DFT results

MACE-MPA-0 (machine-learned potential) predicts that V₄InZnC₂ (P6̄m2) has an elastic constant C44 of 77.79 GPa, a Hill-averaged Poisson ratio of 0.298, an isotropic aggregate VP of 6.507 km s⁻¹, a transverse acoustic velocity vT in polycrystalline form of 3.493 km s⁻¹ and an elastic-constant Debye temperature TD of 495.9 K.
LDA gives CoPtSi (F4̄3m) an elastic constant C44 of 62.51 GPa, a Hill-averaged Poisson ratio of 0.345, an isotropic aggregate VP of 5.407 km s⁻¹, a transverse acoustic velocity vT in polycrystalline form of 2.630 km s⁻¹ and an elastic-constant Debye temperature TD of 372.8 K.
PET-OMat-S (machine-learned potential) predicts that Na3CuCl4 (I-42m) has an elastic constant C44 of 6.34 GPa, a Hill-averaged Poisson ratio of 0.438, an isotropic aggregate VP of 3.561 km s⁻¹, a transverse acoustic velocity vT in polycrystalline form of 1.180 km s⁻¹ and an elastic-constant Debye temperature TD of 133.0 K.
PET-OMat-S (machine-learned potential) gives SrCoSi₆ (P4/mmm) an elastic constant C44 of 52.55 GPa, a Hill-averaged Poisson ratio of 0.301, an isotropic aggregate VP of 6.059 km s⁻¹, a transverse acoustic velocity vT in polycrystalline form of 3.234 km s⁻¹ and an elastic-constant Debye temperature TD of 421.0 K.
PBEsol predicts that MgSr₂Zn (Fm3̄m) has an elastic constant C44 of 19.88 GPa, a ħω_p (directional average) of 3.909 eV, an orientation-averaged ρλ product of 17.76 10⁻¹⁶ Ω m², a Hill-averaged Poisson ratio of 0.242, an isotropic aggregate VP of 3.506 km s⁻¹ and a transverse acoustic velocity vT in polycrystalline form of 2.046 km s⁻¹.
PET-OMat-S (machine-learned potential) predicts that CaPd2Sn (P4/mmm) has an elastic constant C44 of 17.25 GPa, a Hill-averaged Poisson ratio of 0.360, an isotropic aggregate VP of 3.825 km s⁻¹, a transverse acoustic velocity vT in polycrystalline form of 1.788 km s⁻¹ and an elastic-constant Debye temperature TD of 222.1 K.
PET-OMat-S (machine-learned potential) gives CuNb₂Sb₃ (P4̄m2) an elastic constant C44 of 73.38 GPa, a Hill-averaged Poisson ratio of 0.269, an isotropic aggregate VP of 4.778 km s⁻¹, a transverse acoustic velocity vT in polycrystalline form of 2.687 km s⁻¹ and an elastic-constant Debye temperature TD of 327.1 K.
PET-OMat-S (machine-learned potential) predicts that HfTiSi (P6̄2m) has an elastic constant C44 of 96.91 GPa, a Hill-averaged Poisson ratio of 0.271, an isotropic aggregate VP of 5.391 km s⁻¹, a transverse acoustic velocity vT in polycrystalline form of 3.022 km s⁻¹ and an elastic-constant Debye temperature TD of 387.4 K.